First-principles data

r²SCAN with HSE06 band edges predicts that Pm substituting for Ga (Pm_Ga) in rhombohedral ordered Ga0.5Al0.5F3 (R-3) (growth conditions most conducive to defect formation) (remark: further charges may be stable) has a ΔEf(q = +1) with the Fermi energy at the VBM of -0.28 eV. r²SCAN with HSE06 band edges gives Y substituting for Ba (Y_Ba) in witherite (BaCO3) (growth conditions most conducive to defect formation) a ΔEf(q = +1) with the Fermi energy at the VBM of -2.23 eV and a ΔEf(q = -1) with the Fermi energy at the VBM of 7.35 eV. r²SCAN with HSE06 band edges predicts that Mn substituting for Ga (Mn_Ga) in tetragonal AgHg2GaS4 (I-42m) (growth conditions most conducive to defect formation) (remark: further charges may be stable) has a ΔEf(q = +2) with the Fermi energy at the VBM of -0.08 eV, a ΔEf(q = +1) with the Fermi energy at the VBM of 0.06 eV, a ΔEf(q = 0) with the Fermi energy at the VBM of 0.55 eV and a ΔEf(q = -1) with the Fermi energy at the VBM of 1.27 eV. r²SCAN with HSE06 band edges predicts that Cl substituting for O (Cl_O) in orthorhombic Cd2BeO3 (Cmc2_1) (8b position, fractional coordinates 0.14, 0.19, 0.55, optimal growth conditions for forming the defect) (remark: further charges may be stable) has a ΔEf(q = +1) with the Fermi energy at the VBM of -1.12 eV and a ΔEf(q = 0) with the Fermi energy at the VBM of 0.99 eV. r²SCAN+rVV10 with HSE06 band edges gives Cl substituting for O (Cl_O) in monoclinic PdGeO4 (C2/m) (Wyckoff 4i, x = 0.11, y = 0, z = 0.38, at equilibrium with the decomposition phases) (remark: further charges may be stable) a ΔEf(q = +1) with the Fermi energy at the VBM of 0.22 eV. r²SCAN with HSE06 band edges predicts that Al substituting for Sn (Al_Sn) in ordered inverse spinel Zn2SnO4 (P4_122) (growth conditions most conducive to defect formation) has a ΔEf(q = 0) with the Fermi energy at the VBM of 1.81 eV. r²SCAN with HSE06 band edges predicts that a substitutional Sn dopant (Sn_C) in cubic C (Fd-3m) (growth conditions most conducive to defect formation) has a ΔEf(q = 0) with the Fermi energy at the VBM of 13.80 eV. r²SCAN with HSE06 band edges predicts that Nb substituting for Ti (Nb_Ti) in tetragonal Tb2Ti2O5S2 (I4/mmm) (growth conditions most conducive to defect formation) (remark: further charges may be stable) has a ΔEf(q = +1) with the Fermi energy at the VBM of -1.05 eV and a ΔEf(q = 0) with the Fermi energy at the VBM of 0.84 eV.